{"formula": "molybdenum (100) (clean starting surface, added sulfur coverage 10.1 nm⁻²)", "case": "recoil ejection of Mo from the surface, kick along the outward normal to the Mo atom, which has 9 Mo-Mo and 4 Mo-S bonds to the surface and lies 1.56 Å below the highest atom, 0.79 nm² cell at 0 K, one trajectory after a recoil of 11.1 eV", "xc": "r2SCAN molecular dynamics", "sphere-integrated magnetic moment on the Mo after 107.43 fs [Bohr magnetons]": 4.22, "sphere-integrated magnetic moment on the Mo after 132.28 fs [Bohr magnetons]": 4.37, "sphere-integrated magnetic moment on the Mo after 157.76 fs [Bohr magnetons]": 4.47, "sphere-integrated magnetic moment on the Mo after 187.49 fs [Bohr magnetons]": 4.48, "sphere-integrated magnetic moment on the Mo after 221.46 fs [Bohr magnetons]": 4.53}
{"formula": "WC", "sg": "P-6m2", "case": "freestanding 3.03 nm (10-10) film, 24 atomic layers, unlike faces with the top one C-terminated", "xc": "r2SCAN", "remark": "magnetic here, unlike the bulk, perhaps spuriously; functionals differ widely on its moments; another spin state competes", "maximum magnetic moment per atomic site [Bohr magnetons]": 0.20, "minimum local magnetic moment (negative if antiparallel to the largest) [Bohr magnetons]": -0.08, "summed site magnetic moments Σm_i per 24-atom cell [Bohr magnetons]": 0.11}
{"formula": "the second intermediate in the aqueous oxidation of the Ge-Si bond of Ge(OH)2F-SiH3 (a cluster model of SiGe) by peracetic acid", "case": "3 further explicit waters, etchant at 1 mol/L, multistep oxidation; at this point: with the bond whole", "xc": "ωB97M-V/SMD//B3LYP-D4", "WBI(Ge–Si_leaving)": 0.74, "intrinsic atomic orbital partial charge on the central germanium atom [e]": 1.27, "leaving Si atom charge (IAO) [e]": 0.62}
{"formula": "aqueous-phase scission of the Si-C linkage by HF in the Si(OH)3-CH3 cluster representing a low-κ SiCOH dielectric", "case": "6 further explicit waters, etchant at 1 mol/L, associative path", "xc": "r2SCAN-D4/SMD//B3LYP-D4", "remark": "this method missed its lab check", "ΔG(separated reactants → reactant complex) at 25 °C [kJ/mol]": 8.7, "Gibbs energy of activation for TS1 measured from the separated reactants (Si-F formation and H transfer, 25 °C) [kJ/mol]": 63.3, "ΔG(separated reactants → intermediate adduct) at 25 °C [kJ/mol]": 32.3, "ΔG(25 °C) for separated reactants → TS2 (3 H transfers accompanying Si–C cleavage) [kJ/mol]": 150.5, "Gibbs free energy change from the separated reactants to the product complex at 25 °C [kJ/mol]": -92.5}